With DFT-PBE, we obtain for Ge (Ia-3) a density of states within about 0.2 eV of the Fermi energy of 0.197 states/eV per atom.
Calculations on La2 Mo3 O10 Zn1 (I4̄m2, no. 119) with DFT-PBE yield a ρ of 6.264 g/cm^3, a nearest-neighbor distance averaged over all atoms of 2.043 Å, a unit-cell parameter a of 3.974 Å, a c lattice constant of 26.55 Å and a mean radius of the first coordination shell around the molybdenum site of 1.984 Å.